First-principles data

formula & space group & case & theory & remark & result \\
\hline
MgZnO$_2$ (Pmc2₁) with 12.5% Ga substitution for Mg (2.6×10²¹ cm⁻³) & - & ordered alloy, periodic array of neutral dopants, at the undoped r2SCAN lattice, no spin-orbit coupling & TASK on r2SCAN geometries & not checked against measurements & electron Fermi energy (E$_F$ − E$_c$) with the donors replaced by host atoms and their electrons compensated by jellium 1.511 eV \\
gaseous TaI5 & - & name: tantalum pentaiodide & CCSD(T)//ωB97X-D3(BJ) & not checked against measurements; this method's vertical and adiabatic electronic energies are in an impossible order, so at least one is poor & adiabatic electron affinity E$_{ea}$ 3.08 eV \\
bare Si(100), with buckled dimers (p(2×2)) & - & reaction MoO2Cl* → MoO2* + Cl* (further dissociation; following MoO2Cl2 → MoO2Cl* + Cl*; the grafted Mo is bonded to one Si of the surface), 1.18 nm² cell & rev-vdW-DF2//r2SCAN+rVV10 & not checked against measurements; a lower path may exist; a spin crossing wasn't calculated; its electronic state is in doubt; other bonds change too; the products lie above the transition state; the saddle covers only part of the step & activation energy from the start of the reaction path 1.08 eV \\
c-boron nitride & - & Cr substitutional on B (Cr$_{\mathrm{B}}$), charge -2, spin 5/2, about Td symmetry, nucleus: N with 4 B at 1.55 to 1.59 Å, 3.0 Å from the atom with the most spin, mean of 12 alike & r2SCAN on HSE06 geometries & - & C$_Q$(¹⁴N) -0.17 MHz; Voronoi atomic spin population ρ 0.014 electrons \\
H impurity at the Sigma 3 (111) symmetric tilt boundary about [1$\bar{1}$0] in bcc Ta & - & one solute atom per 0.76 nm² & DFT-PBEsol & the same calculation in r2SCAN missed its lab check & E$_{seg}$,min (from a bulk Ta interstitial site, negative if bound) -0.11 eV \\
F-43m AlP with [Be_Al] = 1.5×10²¹ cm⁻³ (6.25% of Al sites) & - & periodic array of neutral dopants, at the undoped r2SCAN lattice, no spin-orbit coupling & TASK on r2SCAN geometries & the same calculation in HSE06 missed its lab check & optical mass m$_{opt}$ of the pristine host in the rigid-band approximation (RBA) at equivalent hole doping 0.653 mₑ; rigid-band unscreened plasma energy of the pristine host at equal hole density 1.79 eV \\
tetragonal molybdenum disilicide (MoSi$_2$) & I4/mmm, No. 139 & boron trapped by the molybdenum vacancy, B next to 4 Si and 3 Mo, including the vacancy's formation, B taken from B2H6 with release of H2, removed Mo referred to the pure element & r2SCAN+rVV10 on rescaled r2SCAN geometries & not checked against measurements; vacancy energies converge slowly with the cell's size in this crystal & dissolution energy neglecting zero-point vibrations 5.55 eV; solution energy with zero-point vibrational energy (ZPVE) evaluated at the r2SCAN level 5.23 eV \\
bare Cu(110) & - & ordered monolayer of the carboxylic acid C19H38O2 (R-COOH → RCOO* + ½ H2, R = octadecyl), 5.58 molecules per nm², 1 per cell & rev-vdW-DF2 & this kind of calculation missed its lab check & SAM thickness (uncoated surface's top atom to molecules' top atom, H atoms excluded) 24.1 Å \\